With r²SCAN, we obtain for Cu5FeSc6 in No. 71 an E_form of -0.20 eV per atom.
Calculations on Cu2BaO2 in No. 141 with r²SCAN+rVV10 yield an E_form of -1.52 eV per atom.
With r²SCAN, we obtain for PdCuRbSe5 in No. 11 an E_form of -0.51 eV per atom.
With r²SCAN+rVV10, we obtain for Si2Se3 in No. 62 an E_form of -0.21 eV per atom.